Calculated properties

Crystal; System; Theory; Remark; Result
free-standing HfO2 slab (parent phase: monoclinic P21/c, orientation: (101), cation layers: 8); double-sided H2O adsorption, 2 per side per 41 Å² cell; r2SCAN+rVV10; not checked against measurements; "bulk-referenced out-of-plane strain between cation planes 1 and 2 (labeled from the surface, two-face average) -5.9 %; bulk-referenced out-of-plane strain between cation planes 2 and 3 (labeled from the surface, two-face average) 3.8 %; bulk-referenced out-of-plane strain between cation planes 3 and 4 (labeled from the surface, two-face average) -1.0 %; bulk-referenced out-of-plane strain between cation planes 4 and 5 (labeled from the surface, two-face average) 2.2 %"
free-standing ZrO2 slab (parent phase: monoclinic P21/c, orientation: (011), cation layers: 8); 2 Cl in place of one O, substitution density 1 per 38 Å² on each surface; r2SCAN+rVV10; not checked against measurements; "bulk-referenced out-of-plane strain between cation planes 1 and 2 (labeled from the surface, two-face average) -4.2 %; bulk-referenced out-of-plane strain between cation planes 2 and 3 (labeled from the surface, two-face average) 0.8 %; bulk-referenced out-of-plane strain between cation planes 3 and 4 (labeled from the surface, two-face average) -0.2 %; bulk-referenced out-of-plane strain between cation planes 4 and 5 (labeled from the surface, two-face average) 0.8 %"
a free-standing (100) film of 4 cation layers cut from tetragonal (P42/nmc) Hf0.5Zr0.5O2; indexed on a 3.6 × 3.6 × 5.2 Å cell, Hf and Zr in alternate planes, bare; r2SCAN+rVV10; "this method missed its lab check; the film left that phase as it relaxed, and what it became depends on the search"; "bulk-referenced out-of-plane strain between cation planes 1 and 2 (labeled from the surface, two-face average) -37.8 %; bulk-referenced out-of-plane strain between cation planes 2 and 3 (labeled from the surface, two-face average) 46.0 %"
free-standing (11-20)-cut membrane of corundum-structured Al2O3 (R-3c) comprising 6 cationic layers; indices based on a 4.8 × 4.8 × 13.0 Å unit cell, F substituted for 1 O per 36 Å² on each face, 2 F per O removed; r2SCAN+rVV10; not checked against measurements; "bulk-referenced out-of-plane strain between cation planes 1 and 2 (labeled from the surface, two-face average) -0.4 %; bulk-referenced out-of-plane strain between cation planes 2 and 3 (labeled from the surface, two-face average) 0.0 %; bulk-referenced out-of-plane strain between cation planes 3 and 4 (labeled from the surface, two-face average) 0.0 %"